DFT results

Within DFT-PBEsol, P migration in bulk Rh (remark: the same calculation in r2SCAN missed its lab check) is found to have a migration barrier of the pair of substitutional P and a vacancy on Rh sites of 0.79 eV and a migration barrier of the P interstitial or interstitialcy of 2.21 eV.